orthorhombic ordered In$_{0.8}$Ga$_{0.2}$As$_{0.4}$Sb$_{0.6}$ [Imm2, #44], (100)-oriented surface, 8.9 Å thick by SCAN+rVV10 (remark: doubtful: it includes the strain energy of another functional's geometry) -> surface energy γ 0.53 J/m^2